DFT results

Compound	Case	Functional	Result
first intermediate in the aqueous cleavage of the Mo-N bond of MoO2(OH)-NHMoO2OH (a cluster model of the oxidised surface of a nitride of Mo) by H3PO4	3 further explicit waters, etchant at 1 mol/L, a path on which the metal first binds the new group; at this point: with the bond whole and a new group other than water on the metal	ωB97M-V/SMD//B3LYP-D4	Wiberg bond order between the central Mo and the leaving N 0.42; net atomic charge of the molybdenum centre from intrinsic atomic orbitals 1.86 e; q_IAO(leaving N) -0.94 e
first transition state in the aqueous cleavage of the Mo-N bond of MoO2(OH)-NHMoO2OH (a cluster model of the oxidised surface of a nitride of Mo) by HF with H3O⁺	3 further explicit waters, etchant at 1 mol/L, its parts already together, a path on which the metal first binds the new group; at this point: Mo-F forms and H transfer	ωB97M-V/SMD//B3LYP-D4	Wiberg bond order between the central Mo and the leaving N 0.55; net atomic charge of the molybdenum centre from intrinsic atomic orbitals 1.89 e; q_IAO(leaving N) -0.94 e; Wiberg index for the partially formed Mo-F bond 0.05